Calculated properties

* zinc-blende SiGe (space group F-43m), Sb on Si's site next to a vacancy of Si, an ordered alloy, net spin 1 μB at charge 0 and 2 μB at charge -1: DD-r2SCAN + one-dimensional multiphonon theory with HSE06 coupling (remark: the same atoms are lower as another defect; the spin is unsure; from an extrapolated curve; other routes probably dominate; such values missed their lab check badly, and real capture can be far faster) direct multiphonon capture cross-section at 300 K (hole capture at charge -1) 4.5e-18 cm²
* Si-N bond breaking in silicon nitride (modeled by the cluster Si(NHSiH3)2F-NHSiH3) by an aqueous etchant of HF plus H3PO4, 3 further explicit waters, etchant at 1 mol/L, its parts already together, an alternative to the lowest path found, associative path: LC-ωPBE-D3(BJ)/SMD//B3LYP-D4 (remark: this method missed its lab check; ωB97M-V's Si-N barriers are far below those from measured etch rates) Gibbs energy barrier at 25 °C (largest rise from the reactants or any minimum reached first) 44.1 kJ/mol
* gaseous Zr(tBu)(OMe)3, name: (tert-butyl)trimethoxozirconium: ωB97M-V//ωB97X-D3(BJ) change in the cation's energy on relaxing from the neutral's geometry -0.78 eV
* gallium monophosphide (GaP), germanium at the phosphorus position, charge -1, atom: P with 4 Ga at 2.34 to 2.37 Å, 3.9 Å from the defect: r2SCAN ΔSCF (remark: such values missed their lab check, which had only other elements; one k-point can split like atoms by about 0.3 eV) core-level P 2p binding-energy shift (relative to the perfect crystal) -0.34 eV, initial-state part of the P 2p shift (relative to the perfect crystal) -0.33 eV, final-state (screening) part of the P 2p shift (relative to the perfect crystal) -0.01 eV
* oxygen interstitial (O_i) in amorphous In-Ga oxide with In:Ga = 3:1, mean over 3 sites with 3 In + 1 Ga around the defect's anion, Fermi level at the conduction band minimum, against ½O2: HSE06 (remark: a learned potential made the glass; not checked against measurements, and a related check on crystals missed) formation energy (charge -2) -0.31 eV
* amorphous oxide of In and Zn in the atomic ratio 5:1, In atom (bonded to 7 O; 3.60 Å from the defect) at an O vacancy (charge 0; the missing O was bonded to 1 In and 2 Zn; nearest metals Zn at 1.6 Å, Zn at 1.6 Å, In at 1.8 Å, In at 3.1 Å and In at 3.6 Å): HSE06 on r2SCAN geometries (remark: such values missed their lab check, which had only other elements; a learned potential made the glass) quadrupole coupling C_Q of ¹¹⁵In -273 MHz
* bare Ir(111) slab, C atom (bonded to 3 H and N) of intact adsorbed MeNH2, coverage 0.98 per nm²: r2SCAN+rVV10 bond length C-H 1.09 Å, bond length C-N 1.48 Å, height above the adsorbate-free surface's top heavy atom 3.0 Å
* isolated slab with 6 metal-atom layers built from bulk ferroelectric Pca21 Hf0.5Zr0.5O2 in the (001) orientation, polar axis c, Hf and Zr in alternate planes, 1×2 cell, with 2 × (OH⁻ added on the positive face and H⁺ added on the negative face), doped with 1 Be for Hf and 1 O vacancy per 53 Å² cell, dopants in the outermost cation layer at the polarization's negative face: PBEsol on r2SCAN+rVV10 geometries (remark: not checked against measurements; includes a lasting rearrangement of the host; sensitive to the arrangement of H) change on doping in the vacuum-level step (polarization's positive face minus polarization's negative face) -0.27 eV
* pristine (-111) facet of m-ZrO2, Cl atom (bonded to 2 Zr of the surface) of reacted SiH3Cl (split into SiH3 (on O) and Cl (on Zr)), coverage 0.75 per nm²: r2SCAN ΔSCF on r2SCAN+rVV10 geometries (remark: not checked against measurements; other products may be lower) core-level Cl 2p3/2 binding-energy shift (relative to Cl bonded to Si in gaseous SiH3Cl) -3.03 eV, initial-state part of the Cl 2p3/2 shift (relative to Cl bonded to Si in gaseous SiH3Cl) -1.02 eV, final-state (screening) part of the Cl 2p3/2 shift (relative to Cl bonded to Si in gaseous SiH3Cl) -2.01 eV
* amorphous In-Ga-Zn-O (In:Ga:Zn = 5:1:3), O atom (bonded to 2 In and 1 Zn; 3.65 Å from the defect) at interstitial H (charge +1; as a hydroxyl; nearest metals In at 2.5 Å, Ga at 2.5 Å, Zn at 2.9 Å, In at 2.9 Å and In at 3.1 Å): HSE06 on r2SCAN geometries (remark: such values missed their lab check; a learned potential made the glass; includes a lasting rearrangement of the glass) quadrupole coupling C_Q of ¹⁷O 6.01 MHz
* reaction Co(acac)2(g) + Si2H6(g) → CoSi2(s) + 6/5 CH2CCCCH2(g) + 4 CO(g) + 38/5 H2(g), acac: acetylacetonate: RPBE//rev-vdW-DF2 (remark: this method missed its lab check, putting depositions too far uphill) electronic reaction energy 7.74 eV, reaction free energy with each gas at 1 bar (200 °C) -0.81 eV, reaction free energy with each gas at 1 bar (300 °C) -2.28 eV, reaction free energy with each gas at 1 bar (400 °C) -3.76 eV
* an O vacancy with added F near the interface of amorphous HfO2 on amorphous Al2O3, 0.9 Å into the amorphous HfO2 from interface 1: r²SCAN (remark: one site in one model; the defect moves or rebonds away from this site; a lower structure may be missing; not checked against measurements) passivation reaction energy (negative if exothermic) exchanging atoms with F2 molecules (Fermi level at mid-gap of amorphous HfO2) -4.67 eV, passivation reaction energy (negative if exothermic) from HF, releasing 1/2 H2 (Fermi level at mid-gap of amorphous HfO2) -1.86 eV